Computed values

Crystal & Case & Functional & Remark & Result \\
\hline
freestanding (001)-oriented tetragonal HfO₂ (P42/nmc) thin film with a thickness of 6 cation layers & 3 adsorbed H₂O per face per 25 Å² surface unit cell, indices based on a 3.6 × 3.6 × 5.2 Å unit cell & LDA on r2SCAN+rVV10 geometries & not checked against measurements; the film left that phase as it relaxed, and what it became depends on the search & slab energy in excess of the bulk crystal and free H₂O at 0 K, divided by the total area of both surfaces -1.332 J m⁻²; ΔE vs. bulk m-phase (P21/c) and free H₂O at 0 K -237.7 meV per cation \\
freestanding (001)-oriented tetragonal ZrO₂ (P42/nmc) thin film with a thickness of 8 cation layers & indices referred to a 3.6 × 3.6 × 5.2 Å cell, in-plane lattice parameters optimized, as-cut areas used, clean surfaces & HSE06 on r2SCAN+rVV10 geometries & not checked against measurements; the film left that phase as it relaxed, and what it became depends on the search & surface excess energy per unit area relative to the parent crystal, averaged over both sides 0.884 J m⁻²; total energy relative to the bulk m-phase (P21/c) 273.5 meV per cation; absolute electrostatic potential energy difference between the vacuum regions on either side of the slab 0.00 eV \\
freestanding (100)-oriented tetragonal Hf₀.₅Zr₀.₅O₂ (P42/nmc) thin film with a thickness of 8 cation layers & indexed with a = 3.6 Å, b = 3.6 Å, c = 5.2 Å, alternating Hf/Zr layers, no adsorbates & r2SCAN on r2SCAN+rVV10 geometries & not checked against measurements; the film left that phase as it relaxed, and what it became depends on the search & surface excess energy per unit area relative to the parent crystal, averaged over both sides 1.322 J m⁻²; total energy relative to the bulk m-phase (P21/c) 496.2 meV per cation; absolute electrostatic potential energy difference between the vacuum regions on either side of the slab 0.00 eV \\